| Formula | Symmetry | System | Method | Remark | Surface energy γ [J/m²] |
|---|---|---|---|---|---|
| ilmenite-type ZnTiO3 | R-3 | (0001) surface, 13.8 Å film | r2SCAN | - | 0.73 |
| Zr3Al | P6_3/mmc, No. 194 | (0001) surface, 7.5 Å film | r2SCAN | - | 1.84 |
| ordered MgSe0.4Te0.6 | C2/m, No. 12 | (100) surface, 9.2 Å film | CHGNet 0.3.0 (machine-learned potential) | - | 0.18 |
| TiAl2 | I41/amd | (001) surface, 6.1 Å film | vdW-DF-cx | doubtful: it includes the strain energy of another functional's geometry | 1.96 |
| CoNiGeSi | Pmn2_1, No. 31 | (010) surface, 5.3 Å film | r2SCAN | doubtful: it includes the strain energy of another functional's geometry | 2.24 |
| Lu2Pd2In | P4/mbm, No. 127 | (100) surface, 7.6 Å film | PET-OMat-S (machine-learned potential) | - | 1.17 |
| LiBi | P4/mmm, No. 123 | (110) surface, 14.1 Å film | AM05 | doubtful | 0.49 |
| ordered W0.5Mo0.5Si2 | P2_1/m, No. 11 | (010) surface, 6.8 Å film | PBEsol | - | 2.46 |
| rock-salt RbF | Fm-3m | (001) surface, 17.2 Å film | AM05 | - | 0.18 |
| ordered W0.75Mo0.25 | R-3m, No. 166 | (0001) surface, 5.5 Å film | PET-OMat-S (machine-learned potential) | - | 3.30 |
| RbO | Immm, No. 71 | (100) surface, 4.2 Å film | WC | doubtful: it includes the strain energy of another functional's geometry | 0.34 |
| TaMoCN | P3m1, No. 156 | (11-20) surface, 7.3 Å film | PBE | - | 2.61 |
| NiCu6 | C2/m, No. 12 | (100) surface, 12.6 Å film | LDA | doubtful: it includes the strain energy of another functional's geometry | 2.04 |
| trigonal Te | P3_121, No. 152 | (10-11) surface, 8.4 Å film | TPSS | doubtful: it includes the strain energy of another functional's geometry | 0.46 |
| rock-salt ZrN | Fm-3m | (001) surface, 11.5 Å film | MACE-MPA-0 (machine-learned potential) | - | 1.40 |
| MoCo | P4/mmm, No. 123 | (101) surface, 8.5 Å film | PBEsol | - | 2.97 |